Calculated properties

[RPBE//rev-vdW-DF2] the reaction SiH4* → SiH3* + H* on Si-terminated tetragonal WSi2(112) precovered with 14.5 O per nm², 1.24 nm² cell (remark: the surface itself rearranges; the layer has a lower arrangement that the search missed; the barrier may be too high, as the path starts above the reactants' lowest state; the layer rearranges into a higher form than its reference, and a lower one may exist; may include a further rebuilding of the surface; the reactant is unbound in this method, so this means little): activation barrier relative to the adsorbed reactant = 2.50 eV
[HSE06+D3(BJ)] V_O defect in the vicinity of the interface between a-Al2O3 and the (001) surface of SnO, 1.7 Å into the amorphous Al2O3 from interface 1, total charge 0, reaction: the O vacancy + H2 → 2 H on its cations (remark: one path at one site in one model; not checked against measurements): forward activation energy = 0.89 eV, E_a,rev = 1.64 eV, reaction energy = -0.75 eV
[RPBE ΔSCF on r2SCAN+rVV10 geometries] bare W(110) slab, C atom (bonded to H and 2 C, and to 3 W of the surface; one of 2 alike) of intact adsorbed MgCp2, coverage 0.88 per nm² (remark: its lab check passed, but had no case like this; partly dissociated, with a bond stretched by over 18%): E_B(C 1s) (E_F = 0, calibrated to one experimental line) = 284.74 eV
[r²SCAN] As dangling bond (backed by two Ga and one As) with added NH2 near the interface of Al2O3 on As-terminated GaAs(001), 1.2 Å into the GaAs from interface 2, the lower As-terminated (001) face of GaAs against Al2O3 (remark: one site in one model; the site was built around H, so may be tight; a lower structure may be missing; the passivant also bonds to other atoms; not checked against measurements): passivation reaction energy (negative = exothermic) with N2 and H2 molecules as reservoirs, E_F at mid-gap of GaAs = -0.30 eV, passivation energy E_pass (NH3 in, 1/2 H2 out, negative = exothermic) at midgap Fermi level of GaAs = 0.69 eV
[PBE0-D3(BJ)/SMD//B3LYP-D4 with no outer waters] aqueous conversion of [Cr(SO4)(OH)(H2O)4] (octahedral, quartet, ligand bound by 1 sulfuryl O) to [Cr(SO4)(OH)(H2O)3] (octahedral, quartet, ligand bound by 2 sulfuryl O), balanced by liquid water; ligand, in any protonation state: sulfate (remark: not checked against measurements): standard free energy change ΔG° at 25 °C = 17.2 kJ/mol
[r2SCAN+rVV10] otherwise clean GaN(10-10), with one Mg atom in the nearest like top site that isn't bonded to the site, reaction H* + H* → H2(g) (recombinative desorption) at two bonded surface atoms (Ga-H and N-H), 1.32 nm² cell (remark: not checked against measurements): ΔE_rxn (separated products) = 1.78 eV, ΔE_r to the adsorbed product state, prior to desorption = 1.63 eV, energy of desorption of the gaseous product = 0.15 eV
[r²SCAN] SiC (space group P63mc), Nb_Si at a 30° Si-core Shockley partial on the (0001) basal plane, 4H polytype, Burgers vector 1/3⟨1-100⟩, line along ⟨11-20⟩, glide plane (0001), core structure: glide set, with its core atoms paired along the line, one defect per 12.3 Å of line (remark: this method missed its lab check in Si): defect–dislocation binding energy at E_F = E_V + 0.44 eV, positive for attraction = 0.78 eV, defect–dislocation binding energy at E_F = E_V + 2.44 eV, positive for attraction = 1.12 eV
[RPBE//rev-vdW-DF2] the reaction cyclo[CH(Si)CHCHCHCH]* → (Cp)* + Si* on Si-terminated Mo5Si3(110): activation barrier relative to the adsorbed reactant = 0.85 eV